gallium(III) antimonide (GaSb), (110) face, 4.4 Å thick film by PBE+rVV10L (remark: doubtful: it includes the strain energy of another functional's geometry) -> surface energy γ 0.48 J m⁻²
W-Sn compound WSn₂ (P6₂22, #180), (0001) face, 10.0 Å thick film by r²SCAN -> surface energy γ 0.97 J m⁻²
CsTlClI (110) surface (P4mm, #99), 7.0 Å thick film by PBEsol (remark: doubtful: it includes the strain energy of another functional's geometry) -> surface energy γ 0.10 J m⁻²
TiPtSi (Pnma), (010) surface, 5.7 Å film by CHGNet 0.3.0+D3(BJ) (machine-learned potential) -> surface energy γ 1.63 J m⁻²
Nb₅Te₄ (niobium telluride) (I4/m, #87), (001) face, 5.4 Å thick film by r²SCAN (remark: doubtful: it includes the strain energy of another functional's geometry) -> surface energy γ 1.07 J m⁻²
dizirconium silicide (Zr₂Si) (I4/mcm, #140), (100) face, 9.8 Å thick film by LDA (remark: doubtful: it includes the strain energy of another functional's geometry) -> surface energy γ 2.75 J m⁻²
GaAl₂PAs₂ (010) surface (Imm2, #44), 12.0 Å thick film by PBE -> surface energy γ 0.73 J m⁻²
Ge₅STe₄ (010) surface (Cm, #8), 4.1 Å thick film by PBE (remark: doubtful: it includes the strain energy of another functional's geometry) -> surface energy γ 0.13 J m⁻²
Ga₄AlP₅ (gallium aluminum phosphide) (R3m, #160), (112̄0) face, 3.8 Å thick film by PBEsol -> surface energy γ 0.72 J m⁻²
PbCdTe₂ (lead cadmium telluride) (Pmn2₁, #31), (100) face, 9.1 Å thick film by PET-OMAD-S (machine-learned potential) -> surface energy γ 0.19 J m⁻²
Hf2Zr4C3N3 (C2/m), (100) surface, 9.8 Å film by SevenNet-0 (machine-learned potential) -> surface energy γ 2.63 J m⁻²
monoclinic hafnium dioxide (010) surface, 10.3 Å thick film by RPBE (remark: doubtful: it includes the strain energy of another functional's geometry) -> surface energy γ 2.39 J m⁻²